Simulation summary

CdZn3S4 (P3m1) / PBE / average electron effective mass 0.16 m_0
ordered Ge₀.₅Si₂.₅N₄ (Pm), +2.25% [010]/[001] shear strain / PBEsol / average electron effective mass 0.47 m_0
GaAsP2S6 (P21) / LDA / average electron effective mass 0.96 m_0
ordered W₀.₅Mo₀.₅Se₁.₇₅Te₀.₂₅ (Pm), (100)-plane biaxial strain: +0.75% / rev-vdW-DF2 (remark: doubtful) / average electron effective mass 0.67 m_0
Lu2GaAlO6 (R3) / LDA / average electron effective mass 0.39 m_0
LiLaMo₂O₈ (I-4), pressure: 2 GPa / PBEsol (remark: doubtful) / average electron effective mass 2.33 m_0
W3MoSe8 (P-6m2), -1% biaxial strain in the (0001) plane / PBE+D3(BJ) / average electron effective mass 0.46 m_0
ordered Hf₀.₅Zr₀.₂₅Ti₀.₂₅S₂ (P-42m), pressure: 7.5 GPa / mBJ (remark: doubtful) / average electron effective mass 0.85 m_0
SrPbHf₂O₆ (P4/mmm) / PW91 (remark: doubtful) / average electron effective mass 0.83 m_0
ScInAlN₃ (I4mm) / PBEsol (remark: doubtful) / average electron effective mass 0.29 m_0
PbCa₂F₆ (P-3m1) / GLLB-SC / average electron effective mass 1.15 m_0
α-plumbous oxide, (001)-plane biaxial strain: +2.25% / vdW-DF-cx / average electron effective mass 0.30 m_0
WO3 (Pm-3m), +1.5% biaxial strain in the (110) plane / PBEsol (remark: doubtful) / average electron effective mass 0.23 m_0; vs measured: unstrained WO3 (P21/c): electron mass 0.9 m_e (298 K, approximate value)
diphosphorus pentaselenide (Fdd2), (100)-plane biaxial strain: -1.2% / optB88-vdW (remark: doubtful: the gap is so narrow that the bands may be inverted) / average electron effective mass 0.98 m_0
PbY₂ZrO₆ (I-42m) / PBE (remark: doubtful) / average electron effective mass 1.50 m_0
zinc pyroarsenate (C2/m), uniaxial [010] strain of -1% / PBE / average electron effective mass 0.27 m_0